DFT results

Tin-119 Mössbauer spectra of Y2CoSn4 [#38] was studied in r²SCAN, where its ⟨δ⟩ relative to CaSnO3 or SnO2 equals 1.96 mm/s. The 119Sn Mössbauer spectrum of La3Pt2Sn3 [Cmcm] was studied in r²SCAN, where its ⟨δ⟩ relative to CaSnO3 or SnO2 equals 1.83 mm/s. Within r²SCAN, tin-119 Mössbauer spectra of Rb2LiSn4 [#2] is found to have a ⟨δ⟩ relative to CaSnO3 or SnO2 of 2.34 mm/s. Tin-119 Mössbauer spectra of Ba9Sn3N2 [#164] was studied in r²SCAN, where its ⟨δ⟩ relative to CaSnO3 or SnO2 equals 1.88 mm/s.